Calculated properties

| crystal | space group | system | functional | remark | result | observed |
|---|---|---|---|---|---|---|
| Sn2TiO4 | P42/mbc | Ca substituting for Sn, 1 in 8 | PBEsol | - | substitution energy -3.2 eV | - |
| Co2NiCu3 | No. 156 | (11-20) facet, 3.7 Å film | PBEsol | - | density of states within about 0.2 eV of the Fermi level 1.058 states/eV per atom; spin polarisation near the Fermi level -68.21 %; largest spin moment on one atom 1.941 μB | - |
| LiNbO3-type lithium metatantalate | - | - | SOGGA11-X | - | calculated widest gap near the Fermi level 7.559 eV; calculated gap between filled and empty levels 7.559 eV | band gap = 4.7 eV |
| Ta3W3SiGe2 | No. 174 | - | r2SCAN | - | density of states within about 0.4 eV of the Fermi level 0.370 states/eV per atom; energy of mixing from TaWSi and TaWGe in the P-62m structure 19.11 meV/atom | - |
| PdAuSn | No. 107 | (110) facet, 15.0 Å film | r2SCAN | - | surface energy 0.5 J/m2 | - |
| Cs2BaCd2Te4 | C2/m | - | PBEsol | without LO-TO splitting | top optical phonon 159 cm-1 | - |
| PtAgF6 | R-3 | Cl substituting for F, 1 in 24 | r2SCAN+SOC | - | density of states within about 0.4 eV of the Fermi level 0.645 states/eV per atom | - |
| V3W3N4 | No. 99 | neutral vacant N site (Va_N) (site 3 of 4), 40-atom cell | r2SCAN | - | mean outward shift of the defect site's first shell of neighbours -0.116 Å; largest shift of a host atom 0.315 Å | - |
| Mg2ScZn | P4mm | - | MACE-MPA-0 (machine-learned potential) | - | elastic constant C44 44.56 GPa; Poisson's ratio (Hill average) 0.265; longitudinal speed of sound in a polycrystal 4.979 km/s; transverse speed of sound in a polycrystal 2.817 km/s; elastic Debye temperature 340.9 K | - |
| NbW2MoSe8 | No. 8 | - | r2SCAN+D3(BJ) | - | density of states within about 0.4 eV of the Fermi level 0.264 states/eV per atom | - |
| NiPtBi2 | P-3m1 | (11-20) surface, 10.7 Å film | optB86b-vdW | doubtful: it includes the strain energy of another functional's geometry | surface energy 1.0 J/m2 | - |
| A15 Mo3Pt | No. 223 | As dopant on a Pt site (As_Pt), 1 in 8 | PET-OMat-S (machine-learned potential) | - | substitution energy 0.2 eV | - |
| Nb3N2 | No. 167 | (10-11) facet, 4.3 Å film | PBEsol+DMFT | - | calculated band gap 0.0 eV | - |
| BaOsFeO6 | No. 149 | (11-20) facet, 7.6 Å film | CHGNet 0.3.0 (machine-learned potential) | - | surface energy 0.4 J/m2 | - |
| Cs2NaAlF6 | No. 225 | S dopant on a F site (S_F), 1 in 24 | HSE06 | - | calculated widest gap near the Fermi level 4.202 eV; calculated gap between filled and empty levels 1.526 eV; net spin moment of the cell 1 μB; largest spin moment on one atom 0.526 μB | - |
| CsInBr2 | No. 15 | neutral vacant Br site (Va_Br), 32-atom cell | r2SCAN | - | net spin moment of the cell 1 μB; largest spin moment on one atom 0.161 μB | - |
| RuNi5Al6 | No. 65 | (010) facet, 18.4 Å film | PBEsol | - | density of states within about 0.2 eV of the Fermi level 0.485 states/eV per atom | - |
| In2SeS | No. 156 | Te dopant on a Se site (Te_Se) (site 2 of 3), 1 in 9 | rVV10 | - | substitution energy 0.5 eV | - |
| MgNi2AuN | No. 123 | As dopant on a N site (As_N), 25% As | PBEsol+DMFT | - | largest lasting moment of a d shell in the paramagnet 0.124 μB; largest instantaneous moment of a d shell 1.036 μB | - |
| Mn3Re3Cd2Ge4 | No. 65 | - | r2SCAN+rVV10 | doubtful: the cell and its end members may not have kept one structure | energy of mixing from Mn3CdGe2 and Re3CdGe2 in the P6/mmm structure -39.23 meV/atom | - |
| HfTaC2 | No. 129 | (101) facet, 9.0 Å film | HSE06 | - | calculated band gap 0.0 eV | - |
| Ba4Sc3O10 | No. 139 | Sr dopant on a Ba site (Sr_Ba) (12-fold site), 1 in 8 | r2SCAN | - | density of states within about 0.4 eV of the Fermi level 0.961 states/eV per atom | - |
| Li7TaO6 | No. 146 | Se dopant on an O site (Se_O) (6-fold site), 1 in 24 | HSE06 | - | substitution energy 4.2 eV | - |
| TaMo3Se7Te | No. 156 | neutral antisite Se on the Mo sublattice (Se_Mo) (site 2 of 3), 36-atom cell, from the pure elements | HSE06 | doubtful: it includes the strain energy of another functional's geometry | defect formation energy 5.1 eV | - |